| crystal | space group | method | result |
|---|---|---|---|
| LaTaO3(TeO3) | P-1 | r²SCAN | E_hull 1 meV atom⁻¹; E_coh per atom 6.18 eV per atom; mass density 6.93 g/cm3; E_form (SOC) -2.710 eV per atom |
| CaMg₂Al₉ | R-3m | r²SCAN | volume 19.0 Å³/atom |